Nb2MoAu (Fm-3m) | BEEF-vdW | volume 17.6 Å³ per atom
SrGe<sub>2</sub>Br<sub>5</sub>Cl (Cm, #8) | PET-MAD-S 1.6 (machine-learned potential) (remark: doubtful: it includes the strain energy of another functional's geometry) | formation energy -1.31 eV per atom
SrGe2Bi (P4/mmm) | PET-MAD-S 1.6 (machine-learned potential) | formation energy -0.18 eV per atom
CaLiAs (I4/mmm, #139) | PET-OMAD-S (machine-learned potential) | bulk modulus 42 GPa